PBE gives DyRhTe (space group F-43m) a ρ of 9.40 g/cm3, a signed distance to the hull of all other phases (positive above) of -68 meV per atom and a density of states at the Fermi level of 0.00 per eV per atom.